Simulation summary

- MnTe in No. 194, biaxial ε∥ = +1%, (11-20) plane: DFT (LDA) (remark: doubtful) density of states within about 0.2 eV of the Fermi energy 0.211 states/eV per atom
- Ruddlesden–Popper Sr3V2O7 in I4/mmm: MACE-MPA-0 (machine-learned potential) average volume per atom 13.1 Å³ per atom
- CuTe2Y in No. 156, biaxial ε∥ = +1.2%, (10-10) plane: DFT (PBE) computed Eg^dir 1.236 eV
- CoFeNiPt in No. 47, +4.5% shear deformation between [010] and [100]: WC density of states within about 0.2 eV of the Fermi energy 0.720 states/eV per atom, mean Fermi velocity ⟨vF⟩ 3.525 10⁵ m/s, spin polarization near EF -40.59 %, maximum local spin moment 2.868 μB
- PtSb2 in Pa-3, on the lattice of PtBi2: DFT (PBEsol) mean nearest-neighbour (NN) spacing 2.787 Å, average distance from the Sb site to its 4 nearest neighbors 2.818 Å
- As2Cl2NbV in No. 10, biaxial ε∥ = +2%, (010) plane: PET-OMat-S (machine-learned potential) average volume per atom 21.7 Å³ per atom
- BGaP2 in No. 115: PET-OMat-S (machine-learned potential) average volume per atom 15.9 Å³ per atom
- ZrCl3 in P-31m: DFT (LDA) Fermi-level density of states 0.868 states/eV per atom
- Al3As2BP2 in No. 25: DFT (PBEsol) average volume per atom 19.2 Å³ per atom
- Ba2O6PbSn in No. 123: DFT (PBEsol) softest optical mode frequency at q = 0 (negative if unstable) 73.63 1/cm
- PtS4Sn, atomically thin sheet: rSCAN VBM depth below vacuum 6.52 eV
- BiAlPAs in R3m: AM05 (remark: doubtful: it includes the strain energy of another functional's geometry) ΔHf -0.04 eV per atom
- EuIn2Nd2Tl3 in No. 63: PBE+U ΔHf -0.40 eV per atom
- ordered InSe0.5S0.5, atomically thin sheet, under an in-plane biaxial strain of +2.4%: HSE06@PBE (remark: doubtful) electron affinity 4.66 eV
- ZrTaC2 in R-3m, +1.5% shear strain between [1-100] and [0001]: DFT (LDA) computed Eg 0.00 eV
- Se2Zr in No. 164, +1% [1-100] uniaxial strain: DFT (LDA) average volume per atom 24.1 Å³ per atom
- Mn5Pt2Re in No. 123, biaxial ε∥ = -1.5%, (001) plane: SevenNet-l3i5 (machine-learned potential) (remark: doubtful: it relaxed to a cell whose proportions differ from the given one's by over 8%) strain energy Es 0.892 meV atom⁻¹, average in-plane stress (tensile positive) -0.805 GPa
- CaLi2O4Si in No. 152: DFT (PBEsol) electron effective mass 0.62 m0
- Al3Ga2InP6 in No. 8: SevenNet-l3i5 (machine-learned potential) Voigt–Reuss–Hill shear modulus 38.23 GPa, Hill-averaged Young's modulus 97.52 GPa
- Nb3O8W in No. 65: PET-OMat-S (machine-learned potential) average volume per atom 12.4 Å³ per atom
- orthorhombic N2SiZn in No. 33, +1% [100] uniaxial strain: optB88-vdW directionally averaged hole effective mass (harmonic mean) 1.191 m0, strain energy Es 0.954 meV atom⁻¹, σ (uniaxial, tension positive) 2.933 GPa
- CO2 in P6222, at 3 GPa: AM05 computed Eg^dir 6.400 eV
- Cl2Pb, atomically thin sheet, with the lattice vectors of PbBr2: DFT (r2SCAN) VBM depth below vacuum 7.54 eV
- RbH8InN4 in P4/n: DFT (PBEsol) (remark: doubtful) directionally averaged hole effective mass (harmonic mean) 3.106 m0